{"formula": "monoclinic HfO₂", "case": "Sn on the Hf site next to interstitial Li, overall spin moment 1 μB when the defect charge is 0, 0 μB when it is -1, metastable arrangement when it is 0", "xc": "HISS", "remark": "one charge is never the lowest (negative U); such values missed their lab check", "Eem^vert (e⁻ capture, initial q = 0) [eV]": 0.62, "vertical photoionization energy for electron emission from charge state -1 [eV]": 3.16}
{"formula": "diamond (C)", "case": "substitutional Si next to interstitial H, overall spin moment 1 μB when the defect charge is 0, 0 μB when it is -1, metastable arrangement when it is -1", "xc": "DD-r²SCAN", "remark": "the pair isn't bound at some charges; such values missed their lab check", "Eem^vert (e⁻ capture, initial q = 0) [eV]": 1.44, "vertical photoionization energy for electron emission from charge state -1 [eV]": 1.76, "Eem^vert (h⁺ capture, initial q = -1) [eV]": 3.83, "vertical photoionization energy for hole emission from charge state 0 [eV]": 4.15}